Calculated properties

RPBE//rev-vdW-DF2 predicts that Al(C2H5)3 adsorbed on Al-terminated γ-TiAl(110) precovered with 17.5 Al per nm² (simulation cell of 1.37 nm² in the surface plane) (remark: the same calculation in rev-vdW-DF2 missed its lab check on clean surfaces; an adsorbed state may be short-lived; it may split as it lands) has an adsorption energy penalty vs. the clean surface (positive = weaker binding) of -0.04 eV. rev-vdW-DF2 gives atomic F adsorbed on Al-terminated Al3Ti(110) precovered with 15.0 F per nm² (1.4 nm² cell) (remark: the surface itself rearranges; the layer rearranges into a higher form than its reference, and a lower one may exist; an adsorbed state may be short-lived; the layer has a lower arrangement that the search missed; may include a further rebuilding of the surface) a shortest F–Al bond length between adsorbate and surface of 1.82 Å. optB88-vdW on rev-vdW-DF2 geometries gives an ordered monolayer of the phosphonic acid C6H7O3P (R-PO(OH)2 → RPO3H* + H*, R = phenyl, H* on a surface anion) on adsorbate-free AlN(10-10) (molecules packed at 2.59 per nm², 2 to a cell) (remark: not checked against measurements; protons moved, so the layer isn't quite the equation's product) a reaction energy per molecule relative to the uncoated surface and gas-phase molecules (negative = favorable) of -6.91 eV. RPBE at r2SCAN's lattice gives the P_C-Si_C associate in 4H-SiC (space group No. 186) (4H polytype, charge +1, Cs symmetry, local vibrational mode: the 3rd highest of 3, mainly a stretch of Si-Si, in a phonon gap) (remark: its lab check passed, but had no case like this) a harmonic frequency ω of 644 cm^-1. r2SCAN on r2SCAN+rVV10 geometries gives a C atom (in a molecule with no bond to the surface; bonded to 3 F and C) of intact adsorbed CF3COOH on α-cristobalite SiO2(101) surface with 2.4 OSi(CH3)3 and 2.4 OH groups per nm² (surface concentration Γ = 0.61 nm⁻²) (remark: one of several forms of this termination; at best metastable, as a reacted form is lower) a ground-state partial charge on C from Bader analysis of 1.90 e, a Bader charge on C in the core-hole state, including the charge of the hole of 0.95 e and an extra electrons in the adsorbate's Bader volumes with the core hole relative to the ground state (overestimate of charge transfer) of 0.07. HISS predicts that N on O's site with added H near the interface of amorphous SiO2 on β-Ga2O3(-201) (distance into β-Ga2O3 from interface 1: 3.1 Å) (remark: one site in one model; the passivant doesn't stay bonded at the defect; not checked against measurements) has an energy required to remove the H atom to a free neutral atom at fixed defect charge +1 of 4.27 eV and a binding energy (positive if bound) relative to a free H atom (Fermi level at the VBM of β-Ga2O3) of 5.95 eV. r2SCAN+rVV10 gives a free-standing (100) film of 6 cation layers cut from antipolar orthorhombic (Pbca) ZrO2 (indexed on a 10.1 × 5.3 × 5.1 Å cell, at -3% biaxial strain, bare) (remark: not checked against measurements; it may have no barrier to the lower form; only metastable) an effective coordination number (ECN) in cation layer 1, counting from the face with higher E_vac of 4.8, an effective coordination number (ECN) in cation layer 2, counting from the face with higher E_vac of 5.6, an effective coordination number (ECN) in cation layer 3, counting from the face with higher E_vac of 6.9, an effective coordination number (ECN) in cation layer 4, counting from the face with higher E_vac of 6.9, an effective coordination number (ECN) in cation layer 5, counting from the face with higher E_vac of 5.9 and an effective coordination number (ECN) in cation layer 6, counting from the face with higher E_vac of 5.0. r2SCAN predicts that Be on Ta's site in amorphous Ta50C25N25 (mean over sites) (remark: not checked against measurements; a learned potential made the glass) has a substitution energy relative to bulk Be and bulk Ta of 1.21 eV.